Formula  Space group  Case  Method  Remark  Result
organosilicate glass (SiCOH) with one methyl group to each Si (modelled as Si22C22O33H66)  -  reaction Si-CH3 + H2O → Si-OH + CH4 of one molecule with one Si-CH3 bond, at one 1.84 Å bond picked as typical, with the attacked Si bonded to 3 O and 1 C, and the leaving C to 3 H and 1 Si at angles of 111°, 111° and 111° to the bond  r²SCAN+rVV10  barely checked against measurements; the glass is a bond-switching model; probably about 0.2 eV too low, to judge by coupled cluster on molecules  energy of the activated complex relative to the free gas and the bare glass 1.77 eV; barrier height from the molecule's lowest-energy configuration adjacent to the bond 2.35 eV
amorphous InGaZnO4  -  Zn atom (with a share of the trapped electrons; neighbours O at 2.01 and 2.12 Å; nearest metal Zn at 2.44 Å; 1.78 Å from the defect) at an O vacancy (charge 0; the missing O was bonded to 1 Ga and 2 Zn; nearest metals Zn at 1.8 Å, Zn at 2.4 Å, Ga at 3.5 Å, Zn at 3.6 Å and Zn at 3.6 Å)  r²SCAN ΔSCF  not checked against measurements; a learned potential made the glass; it may ionize in a larger cell; includes a lasting rearrangement of the glass  Zn 2p binding energy relative to the average for zinc in the defect-free film -0.12 eV
otherwise H-terminated 1 ML Ge on Si(001)-(2×1)  -  reaction SiHCl* → Si* + HCl(g) (elimination from an adsorbed fragment; the group's Cl leaves with one of its own H atoms) bridging the two atoms of one dimer (Ge and Ge), 2.36 nm² cell  RPBE//r²SCAN+rVV10  not checked against measurements  ΔE_rxn (separated products) 1.84 eV; reaction energy ΔE before by-product desorption, products adsorbed 1.90 eV; energy of desorption of the gaseous product -0.06 eV
gas-phase reaction Ru(cyclo[CHCHCHCHN])(EtCp) + Si(OH)(NH2)3 → Ru(cyclo[CHCHCHCHN])(OSi(NH2)3) + EtCpH  -  second reactant: a molecular model of a silanol on nitride; surface modeled: silicon nitride; EtCpH: 1-ethylcyclopentadiene  ωB97M-V//ωB97X-D3(BJ)  not checked against measurements; the saddle lies below the separated products; another of the model's groups binds in the highest saddle, which may lie too low; part of the path wasn't followed, so the barrier may be higher  activation enthalpy at 298 K relative to the separated reactants on the singlet surface 165.9 kJ/mol
alpha-aluminium oxide  R-3c  C interstitial (C_i), charge +4, no free-carrier scattering, 1e20 defects/cm³  PBEsol (partly with r²SCAN force constants) + T-matrix and Boltzmann transport  the same calculation in r2SCAN missed its lab check on dopants that give free carriers; the defect's scattering is probably a little low  300 K lattice thermal conductivity k⊥c 27.5 W/(m·K); lattice thermal conductivity along the c axis at 300 K 27.2 W/(m·K)
amorphous In-Zn oxide (In:Zn = 1:3)  -  Zn atom (bonded to 5 O; 2.51 Å from the defect) at interstitial H (charge +1; as a hydroxyl; nearest metals Zn at 2.3 Å, Zn at 2.4 Å, Zn at 2.5 Å, Zn at 2.6 Å and Zn at 2.7 Å)  r2SCAN meta-GGA  such values missed their lab check; a learned potential made the glass  C_Q(⁶⁷Zn) 16.0 MHz; EFG asymmetry parameter η 0.23
BBB(a) → B2(a) + B(a) on the Si-terminated (112) face of the tetragonal polymorph of WSi2  -  -  optB88-vdW//rev-vdW-DF2  the same calculation in rev-vdW-DF2 missed its lab check; the surface itself rearranges; a lower path, on which other bonds change too, may exist; only an estimate, as no saddle converged  Ea from the adsorbed reactant 1.07 eV
Al(MeCp)(CH3)2 adsorbed on Al/Sc-terminated Al3Sc(111)  -  -  detailed balance with unit sticking on optB88-vdW//rev-vdW-DF2  the same calculation in rev-vdW-DF2 missed its lab check on binding energies; some starts fell apart, so it may be short-lived  log10(k_des/s⁻¹) at 200 °C 2.2; log10(k_des/s⁻¹) at 300 °C 5.0; log10(k_des/s⁻¹) at 400 °C 7.0